| Crystal | Space group | System | Method | Remark | Result | experiment |
|---|---|---|---|---|---|---|
| ScZr3 | Pmm2 | - | MACE-MPA-0 (machine-learned potential) | - | ΔE_f 0.0 eV/atom | - |
| Cu2SnS3 | Imm2 | at 6 GPa | DFT-PBEsol | without LO-TO splitting | highest optical phonon frequency at Γ 375 cm⁻¹ | - |
| WPtS2Se2 | C2/m | - | r²SCAN+rVV10 | - | crystallographic density D_x 8.065 g/cm³; average nearest-neighbor distance 2.441 Å; cell parameter a 12.58 Å; cell length b 3.485 Å; length of lattice vector c 6.309 Å; angle β between the conventional lattice vectors a and c 116.5 ° | - |
| HfNbMo2N4 | P2/m | - | PET-MAD-S 1.6 (machine-learned potential) | - | bulk modulus B_0 278 GPa | - |
| In2Al2Sb3As | R3m | - | DFT-PBEsol | - | lowest zone-center optical phonon frequency (negative if imaginary) 29.62 cm⁻¹ | - |
| TaMo2CrO6 | R3 | - | vdW-DF-cx | doubtful | mean density of states in a window of roughly ±0.2 eV centred on E_F 0.360 states/eV per atom; electron spin polarization in an energy window around E_F -29.84 %; largest local magnetic moment (spin contribution) 2.111 μB | - |
| Cd2Mg2STe3 | P3m1 | - | DFT-PBEsol | - | Debye temperature (elastic) 179.6 K | - |
| RbLi2Sb | R-3m | - | DFT-PBEsol | - | lowest zone-center optical phonon frequency (negative if imaginary) 44.01 cm⁻¹; phonon thermal conductivity perpendicular to the c-axis at 300 K 1.792 W/mK; isotopically pure lattice thermal conductivity κ_pure at 300 K, averaged over x, y and z 1.399 W/mK | - |
| LuCo4Au | F-43m | - | mBEEF | - | ΔE_f -0.2 eV/atom | - |
| AuPd | I41/amd | - | hybrid DFT (HSE06) | without LO-TO splitting | highest optical phonon frequency at Γ 181 cm⁻¹ | - |
| SiGe | Imm2 | - | HSE03+SOC | - | computed band gap E_g 0.9 eV | Si0.5Ge0.5 (alloy, amorphous): optical gap 1.43 eV (film, hydrogenated a-Si,Ge:H, about 50 at.% Ge, magnetron sputtered, Tauc plot) |
| Cs2HfBr2I4 | C2/m | - | DFT (r2SCAN) | - | ΔE_f -1.8 eV/atom | - |
| SrMgPtGe2 | I-4m2 | - | DFT (r2SCAN) | without LO-TO splitting | highest optical phonon frequency at Γ 290 cm⁻¹ | - |
| InAg2Bi | Pmmn | - | SevenNet-0 (machine-learned potential) | doubtful: it relaxed to a cell whose proportions differ from the given one's by over 8%; without LO-TO splitting | highest optical phonon frequency at Γ 168 cm⁻¹ | - |
| MgCuZn2 | I4/mmm | - | PET-MAD-S 1.6 (machine-learned potential) | - | ΔE_f -0.1 eV/atom | - |
| MgBi2O6 | P-31m | - | PET-OMAD-S (machine-learned potential) | - | volume per atom 13 Å³ per atom | - |